{"formula": "Mo segregated to the Σ11 (113)[11̄0] symmetric tilt GB in face-centred cubic Cu", "case": "Cu-site substitution, solute areal density 1.18 nm⁻²", "xc": "r²SCAN", "minimum Mo-Cu distance [Å]": 2.57, "Bader charge of the Mo solute [e]": 0.58, "expansion normal to the boundary relative to the clean boundary [Å]": 0.05}